{"compound": "CrVAsO6", "space_group": "P42nm, tetragonal", "method": "r²SCAN+U and HSE06", "single-crystal elastic constant C11 [GPa]": 338, "single-crystal elastic constant C12 [GPa]": 207, "single-crystal elastic constant C13 [GPa]": 171, "single-crystal elastic constant C33 [GPa]": 489, "single-crystal elastic constant C44 [GPa]": 148, "single-crystal elastic constant C66 [GPa]": 249}
{"compound": "Sr3CaHf4O12", "space_group": "Pm", "method": "r2SCAN", "single-crystal elastic constant C44 [GPa]": 99.4, "single-crystal elastic constant C55 [GPa]": 105, "single-crystal elastic constant C66 [GPa]": 92.8, "single-crystal elastic constant C15 [GPa]": -2.1, "single-crystal elastic constant C25 [GPa]": -3.2, "single-crystal elastic constant C35 [GPa]": -5.1}
{"compound": "CuGaI4", "space_group": "I-4, tetragonal", "method": "r²SCAN+rVV10 and r²SCAN", "single-crystal elastic constant C11 [GPa]": 21.7, "single-crystal elastic constant C12 [GPa]": 6.3, "single-crystal elastic constant C13 [GPa]": 13.8, "single-crystal elastic constant C33 [GPa]": 27.6, "single-crystal elastic constant C44 [GPa]": 15.8, "single-crystal elastic constant C66 [GPa]": 9.8}
{"compound": "Cu2InAlSe2S2", "space_group": "C2, monoclinic", "method": "r2SCAN", "single-crystal elastic constant C44 [GPa]": 39.0, "single-crystal elastic constant C55 [GPa]": 17.9, "single-crystal elastic constant C66 [GPa]": 40.4, "single-crystal elastic constant C15 [GPa]": 1.2, "single-crystal elastic constant C25 [GPa]": 0.0, "single-crystal elastic constant C35 [GPa]": -0.2}
{"compound": "ZrSnSe4", "space_group": "Imm2, orthorhombic", "method": "r²SCAN+rVV10 and r²SCAN", "single-crystal elastic constant C44 [GPa]": 2.9, "single-crystal elastic constant C55 [GPa]": 16.2, "single-crystal elastic constant C66 [GPa]": 25.5}
{"compound": "AgCu2PS4", "space_group": "I-42m, tetragonal", "method": "r2SCAN", "single-crystal elastic constant C11 [GPa]": 106, "single-crystal elastic constant C12 [GPa]": 71.4, "single-crystal elastic constant C13 [GPa]": 66.5, "single-crystal elastic constant C33 [GPa]": 93.4, "single-crystal elastic constant C44 [GPa]": 30.8, "single-crystal elastic constant C66 [GPa]": 40.8}
{"compound": "CsErSiS4", "space_group": "P212121", "method": "r²SCAN+rVV10 and r²SCAN", "single-crystal elastic constant C44 [GPa]": 12.0, "single-crystal elastic constant C55 [GPa]": 6.6, "single-crystal elastic constant C66 [GPa]": 17.7}
{"compound": "AgCuIn2Sn2S8", "space_group": "Imm2, orthorhombic", "method": "r2SCAN", "single-crystal elastic constant C11 [GPa]": 126, "single-crystal elastic constant C12 [GPa]": 39.3, "single-crystal elastic constant C13 [GPa]": 63.2, "single-crystal elastic constant C22 [GPa]": 113, "single-crystal elastic constant C23 [GPa]": 62.4, "single-crystal elastic constant C33 [GPa]": 96.2}